manganese(IV) oxide (MnO₂) in I4/m, (110) face, 13.7 Å thick layer | PBEsol (remark: not the ground state) | IP 6.74 eV
Si₄CGe₃ in I4̄2m, (100) face, 13.1 Å thick layer | HSE12s+SOC | IP 5.04 eV
In₃P₂As in C2, (100) face, 18.9 Å thick layer | r2SCAN+D3(BJ) | IP 5.25 eV
Na₂HfI₆ in R3̄, nanosheet, 3L | r2SCAN | IP 6.75 eV
ZnBi₂O₄ in C2/m, (010) face, 8.5 Å thick layer | PBEsol+D3(BJ) | IP 5.16 eV
TlCdSbBr6 in P312, (11-20) surface, 7.1 Å film | HISS | IP 7.77 eV
NaAlP₂Se₆, As substituting for P in a sheet, 25% As doping | HISS | IP 7.11 eV
corundum-type indium sesquioxide, (0001) face, 9.7 Å thick layer | WC | IP 7.04 eV [expt.: In2O3 (Ia-3): ionisation energy 8.15 eV]
HgZn₂S₃, slab cut parallel to the (112̄0) plane, about 8 Å thick, orientation given in the ordered crystal's axes, with selenium in place of the outermost sulfur | r2SCAN | IP 6.02 eV
Rb₂LiRhBr₆ in P3̄m1, (101̄0) face, 18.9 Å thick layer | PBEsol | IP 5.15 eV
indium tribromide (InBr₃) in C2/m, nanosheet, 1 monolayer | rev-vdW-DF2 | IP 7.42 eV
tin(IV) selenide (SnSe₂), nanosheet | LDA | IP 6.12 eV